{"compound": "h-BN", "space_group": "#194", "system": "pair made of a substitutional magnesium impurity at the boron site and a substitutional magnesium impurity at the boron site, at the measured lattice, charge 0, atom: Mg with 5 N at 1.95 to 2.43 Å and 2 B at 2.34 to 2.43 Å, part of the defect", "method": "PBEsol ΔSCF on r²SCAN geometries", "remark": "such values missed their lab check, which had only other elements; the frozen core may make Mg's shifts 10 to 20% too large", "Mg 2p core-level binding energy shift relative to substitutional Mg on the B site in charge state -1 [eV]": 2.65}
{"compound": "vacancy-compensated In-doped Pca2₁ HfO2, In on 6.25% of cation sites and vacancies on 1.56% of O sites", "system": "biaxially strained (-2%) (001) film, single Hf30In2O63 SQS, coherent polarization reversal by exchange of the polar and nonpolar spacer layers", "method": "HSE06 on r²SCAN+rVV10 geometries", "remark": "not checked against measurements", "ferroelectric switching energy barrier [meV per formula unit]": 64.6}
{"compound": "monoclinic ZrO2", "space_group": "P21/c", "system": "vanadium (V, which isn't a vacancy) on Zr's site, net spin 2 μB at charge -1 and 3 μB at charge -2", "method": "DD-r²SCAN", "remark": "such values missed their lab check", "vertical transition energy for radiative electron capture, initial charge state -1 [eV]": 0.13, "vertical photoionisation energy for electron release from charge state -2 [eV]": 2.34}
{"compound": "isolated Co adatom on Ru(0001) with 25% W in the top layer", "method": "RPBE", "remark": "not checked against measurements; the added element's arrangement is assumed", "surface migration energy by the hopping mechanism, easiest direction [eV]": 0.250}
{"compound": "gaseous Sn(OtBu)2", "system": "name: bis(tert-butoxo)tin", "method": "binary-encounter-Bethe (BEB) theory on G0W0 levels//ωB97X-D3(BJ)", "remark": "not checked against measurements", "total electron ionization cross section at 70 eV [Å²]": 31.5, "total electron ionization cross section at 100 eV [Å²]": 30.6, "total electron ionization cross section at 200 eV [Å²]": 24.2, "total electron ionization cross section at 500 eV [Å²]": 14.1, "total electron ionization cross section at 1000 eV [Å²]": 8.55}
{"compound": "α-Ge", "system": "pair made of a substitutional arsenic impurity and a substitutional arsenic impurity, most favourable atomic arrangement for each defect charge", "method": "hybrid DFT (HSE06)", "remark": "the pair may not be bound", "lowest principal value of the elastic dipole tensor for q = +1, EF = E_VBM (positive = expansive) [eV]": 0.5, "intermediate principal value of the elastic dipole tensor (positive = expansive) for charge state +1, Fermi level at the VBM [eV]": 0.5, "largest principal elastic dipole component, q = +1, Fermi level referenced to and set at the VBM (positive sign for lattice dilation) [eV]": 9.2}
{"compound": "clean Ir(111) surface", "system": "surface Ir atom (bonded to 9 Ir, and to Cl of the adsorbate; 0.1 Å above the adsorbate-free surface's top heavy atom) beside intact adsorbed SiMe2Cl2, at a coverage of 0.98/nm²", "method": "r²SCAN ΔSCF on r²SCAN+rVV10 geometries", "remark": "its lab check passed, but had no case like this; at best metastable, as a reacted form is lower", "Ir 4f7/2 core-level binding energy relative to EF (calibrated against one experimental peak) [eV]": 60.49, "Ir 4f7/2 core-level shift with respect to the substrate line [eV]": -0.32, "initial-state term of ΔEB(Ir 4f7/2) relative to the substrate line [eV]": -0.32, "final-state contribution to the Ir 4f7/2 core-level shift relative to the substrate peak [eV]": 0.00}
{"compound": "HfSiO4", "space_group": "I41/amd", "system": "Mn on Hf's site, charge 0, spin 3/2, about C2v symmetry, nucleus: Si with 4 O at 1.60 to 1.64 Å, 2.66 Å from the atom with the most spin", "method": "hybrid DFT (HSE06)", "remark": "the isotropic part lacks core polarization", "²⁹Si Fermi contact term [MHz]": -5.62, "anisotropic ²⁹Si hyperfine constant b (A∥ = a + 2b) [MHz]": -1.05}
{"compound": "reaction SiHCl3* → SiHCl2* + Cl* on Si-terminated IrSi(011) (axes b < a < c) precovered with 19.1 Ir per nm²", "system": "cell cross-section 1.57 nm^2", "method": "r²SCAN+rVV10//rev-vdW-DF2", "remark": "the same calculation in rev-vdW-DF2 missed its lab check on clean surfaces' barriers; the surface itself rearranges; the saddle is mainly another motion than the bond's breaking", "apparent activation barrier, referenced to the gas-phase reactant [eV]": -0.72}
{"compound": "C6H8 (1,3-cyclohexadiene) adlayer on Rh(100)", "system": "1.16 nm² cell, chd: 1,3-cyclohexadiene", "method": "rev-vdW-DF2", "remark": "not checked against measurements; at best metastable in rev-vdW-DF2; a forced packing, past saturation; lies above a mixture of thinner and denser layers in rev-vdW-DF2", "mean adsorption energy per adsorbate at 4.3 per nm² (negative values mean binding) [eV]": -0.89}
{"compound": "non-crystalline InGaZnO4", "system": "reaction Ga-O + H2O → Ga-OH + H-O of one molecule with one Ga-O bond, representative Ga–O bond of 1.87 Å, attacked Ga 5-coordinated by O, leaving O bonded to 1 Ga, 2 Zn and 1 In at 103°, 106° and 131° to the bond", "method": "PBE0-D3(BJ) on r²SCAN+rVV10 geometries", "remark": "barely checked against measurements; a learned potential made the glass; other bonds change too; probably about 0.2 eV too low, to judge by coupled cluster on molecules; the search is unsure in glasses with a metal; the attacked bond doesn't fully break", "reaction barrier measured from the free molecule and the empty glass [eV]": 0.93}
{"compound": "fluorinated anatase TiO2(001), with 4.7 terminal F per nm²", "system": "etch step *TiF + HCl(g) → *TiF-Cl + H (on 1 O) (HCl splitting its H-Cl bond), 1.28 nm² cell", "method": "r²SCAN+rVV10", "zero-point vibrational energy correction to the adsorption energy before reaction [eV]": 0.04, "ΔZPE of reaction (separated reactants → product) [eV]": 0.11}
{"compound": "hydroxyl-covered monoclinic HfO2(001) with a bridging OH density of 7.6 × 10¹⁴ cm⁻²", "system": "surface Hf atom (bonded to 6 O, and to N of the adsorbate; 1.1 Å below the adsorbate-free surface's top heavy atom) beside intact adsorbed pyridine, at a coverage of 0.95/nm²", "method": "r²SCAN ΔSCF on r²SCAN+rVV10 geometries", "remark": "its lab check passed, but had no case like this; less sure for a transition metal in a compound", "Hf 4f7/2 core-level shift with respect to the substrate line [eV]": -0.07, "initial-state term of ΔEB(Hf 4f7/2) relative to the substrate line [eV]": -0.22, "final-state contribution to the Hf 4f7/2 core-level shift relative to the substrate peak [eV]": 0.15}
{"compound": "near-interface O interstitial at Al2O3 on GaN(0001)", "system": "2.2 Å into the GaN from interface 1, the Ga face, (0001), of GaN against Al2O3, bonded to 4 Ga at charge +2, bonded to 3 Ga at charge -2", "method": "hybrid DFT (HSE06)", "remark": "one site in one model; includes a wider rearrangement of the stack; the defect moves or rebonds away from this site; its depth differs with its charge; this method missed its lab check", "+1/0 trap level above the valence band edge of amorphous Al2O3 [eV]": 2.28, "conduction band minimum of amorphous Al2O3 minus the (+1/0) charge transition level [eV]": 3.16}
{"compound": "2D NbOCl2 (monolayer, NbOI2 prototype)", "system": "biaxial strain of -1%, optimized from a polar starting geometry", "method": "r²SCAN+rVV10", "remark": "not checked against measurements", "valence band edge Ev(S) relative to the vacuum above the top surface [eV]": -6.314, "vacuum-aligned CBM at Y (top-side vacuum reference) [eV]": -5.275}
{"compound": "a-InGaO (In:Ga = 1:5)", "system": "Ga atom (bonded to 5 O; 2.34 Å from the defect) at interstitial H (charge -1; as H on metal; nearest metals Ga at 1.5 Å, In at 2.3 Å, Ga at 2.3 Å, Ga at 3.5 Å and Ga at 3.5 Å)", "method": "DFT (r2SCAN)", "remark": "not checked against measurements; a learned potential made the glass; usually not the lowest form at this charge; includes a lasting rearrangement of the glass; without the cell's charged background, about 0.2 eV higher per unit of positive charge; with the core hole its sign may differ", "Ga 1s BE shift (initial state only) vs. mean Ga BE of the defect-free film [eV]": -0.13, "initial-state chemical shift of the Ga 1s XPS binding energy from the same atom's defect-free value [eV]": -0.19}
{"compound": "amorphous In-Ga-Zn-O (In:Ga:Zn = 1:4:1)", "system": "H atom (neighbours Ga at 1.59 Å (which has 3 O), Zn at 1.80 Å (5 O); nearest O at 2.50 and 2.60 Å) at interstitial H (charge -1; as H on metal; nearest metals Ga at 1.6 Å, Zn at 1.8 Å, Ga at 2.8 Å, Ga at 2.9 Å and In at 3.1 Å)", "method": "DFT (r2SCAN)", "remark": "such values missed their lab check, which had only other elements; a learned potential made the glass; usually not the lowest form at this charge; includes a lasting rearrangement of the glass", "electric quadrupole coupling constant C_Q of the ²H nucleus [MHz]": 0.093, "EFG asymmetry parameter η": 0.13}
{"compound": "gaseous ZnCl(NEt2)", "system": "name: chloro(diethylamido)zinc", "method": "G0W0@ωB97X-D3(BJ)//ωB97X-D3(BJ)", "remark": "not checked against measurements", "electron binding energy of occupied level 20, numbered downward from the highest with degenerate levels taken together [eV]": 27.5}
{"compound": "HCl adsorbed at 3.1 nm⁻² on hydroxylated bixbyite Y2O3(111) bearing 3.1 bridge-bonded OH per nm²", "system": "1.94 nm^2 surface supercell", "method": "r²SCAN+rVV10", "remark": "a rebuilt layer, which a real surface needn't reach", "mean Bader charge of added Cl bonded to 3 Y [e]": -0.81, "mean bonded Cl-Y interatomic distance, added Cl attached to 3 Y [Å]": 2.920}
{"compound": "Si0.5Ge0.5(100)-(2×1), with one H on each dimer atom", "system": "Ta atom (bonded to H and 5 Cl) of intact adsorbed TaCl5, coverage 0.82 per nm²", "method": "HSE06 ΔSCF on r²SCAN+rVV10 geometries", "remark": "its lab check passed, but had no case like this; one random arrangement of the alloy; its calibration, in a metal, may not carry over; less sure, as electrons probably drifted into a level that the hole pulls down; less sure for a transition metal in a compound", "Ta 4f7/2 core ionization energy (relative to the vacuum level of the surface with no adsorbate, calibrated using one experimental peak) [eV]": 31.50}
{"compound": "HfO2 in the antipolar Pbca structure, dual-substituted on the cation sublattice with 6.25% Al and 6.25% Ta", "system": "polar-phase (001) in-plane lattice, ε∥ = 0%, this phase in its lowest-energy epitaxial orientation, single quasirandom Hf28Al2Ta2O64 supercell", "method": "DFT (r2SCAN)", "remark": "not checked against measurements", "ΔE vs. polar Pca21 film [meV per formula unit]": 15.3}
{"compound": "ZB GaAs", "system": "pair made of an arsenic antisite on the gallium site and a gallium antisite on the arsenic site, charge +1, spin 1/2, about Cs symmetry, nucleus: Ga with 3 Ga at 2.39 to 2.49 Å and 1 As at 2.52 Å, part of the defect and with the most spin", "method": "PBEsol on HSE06 geometries", "remark": "probably depends on the cell's size; sensitive to the k-mesh", "Voronoi spin population of the atom [electrons]": 0.166}
{"compound": "non-crystalline Al2O3 confined between the (001) faces of two TaN electrodes", "system": "Al atom (bonded to 3 O at 1.74 to 2.04 Å and 1 N at 1.89 Å; 2.0 Å into the amorphous Al2O3 from the electrode's outer plane) in a stack", "method": "r²SCAN ΔSCF", "remark": "atoms' shifts narrowly missed their lab check; one small model of the interface; the stack has a lower, rebuilt form; the oxide's binding energies are probably too high", "Al 2p BE (vs. EF, calibrated to one measured line) [eV]": 75.28}
{"compound": "A-La2O3", "system": "substitutional bismuth impurity at the lanthanum site, total magnetic moment 1 μB for q = +1 and 0 μB for q = 0", "method": "HISS", "remark": "one charge is never the lowest (negative U); such values missed their lab check", "structural relaxation energy of the q = +1 state from the atomic positions of the q = 0 state [eV]": 0.94, "S (q = +1, from the q = 0 geometry)": 25, "energy of the effective phonon mode at charge +1, 1D configuration coordinate for the +1/0 transition [meV]": 31, "structural relaxation energy of the q = 0 state from the atomic positions of the q = +1 state [eV]": 1.10, "S (q = 0, from the q = +1 geometry)": 30, "energy of the effective phonon mode at charge 0, 1D configuration coordinate for the +1/0 transition [meV]": 31}